Q: What does r²SCAN+rVV10 give for the reaction N2H4 → NH2* + NH2* (dissociative adsorption) on bare Re(0001) facet (1.05 nm² slab cell)?
A: The TS bond length of the N–N bond that is cleaved is 1.87 Å and the lower limit of the transition-state imaginary frequency is 490 cm-1.